* pyrite-type SiN₂: rSCAN onset of strong absorption (10 per μm) 6.687 eV, reflectance at 589 nm 15.30 %, refractive index at 589 nm 2.285, extinction coefficient at 589 nm 0.000, refractive index at 193 nm 2.869, extinction coefficient at 193 nm 0.008